LaUOF5 [P-6m2] by r2SCAN → volumetric mass density 7.84 g/cc, cohesive energy (E$_{coh}$) 6.22 eV/atom
LuO(OH) [P2$_{1}$/m] by r2SCAN+D4 → volumetric mass density 8.42 g/cc, E$_{compound}$ − E$_{competing}$ phases -24 meV/atom
LaTi(BO$_{3}$)$_{2}$ [R-3] by r2SCAN → volumetric mass density 4.40 g/cc, E$_{compound}$ − E$_{competing}$ phases 41 meV/atom, cohesive energy (E$_{coh}$) 6.89 eV/atom
FeHf$_{2}$Ta$_{3}$O$_{13}$ [Cm] by PBE → volumetric mass density 7.22 g/cc, E$_{compound}$ − E$_{competing}$ phases 32 meV/atom, cohesive energy (E$_{coh}$) 7.15 eV/atom
ThNCl [P4/nmm] by r2SCAN+D4 → volumetric mass density 8.07 g/cc, E$_{compound}$ − E$_{competing}$ phases -323 meV/atom
YIn [P4/mmm], spin polarization neglected by r2SCAN → volumetric mass density 6.41 g/cc, cohesive energy (E$_{coh}$) 3.87 eV/atom, DOS at E$_{F}$ 0.51 per eV per atom
NiBe$_{2}$ [P6$_{4}$22] by r2SCAN → volumetric mass density 4.98 g/cc, E$_{compound}$ − E$_{competing}$ phases 40 meV/atom, cohesive energy (E$_{coh}$) 4.40 eV/atom, DOS at E$_{F}$ 0.32 per eV per atom
KMnCrBr6 [Pc] by r2SCAN+U → volumetric mass density 4.02 g/cc, E$_{compound}$ − E$_{competing}$ phases 106 meV/atom